First-principles data

## amorphous indium gallium zinc oxide with an atomic ratio of In:Ga:Zn = 4:1:1, O atom (bonded to 3 In, 1 Ga and 1 Zn; to 3 In and 1 Zn without the defect; 3.27 Å from the defect) at interstitial H (charge +1; as a hydroxyl; nearest metals Ga at 2.7 Å, In at 2.7 Å, In at 2.8 Å, In at 2.9 Å and In at 3.0 Å)
LAK on r²SCAN geometries results
remark: such values missed their lab check; a learned potential made the glass; includes a lasting rearrangement of the glass
¹⁷O quadrupole coupling constant (C_Q): 2.91 MHz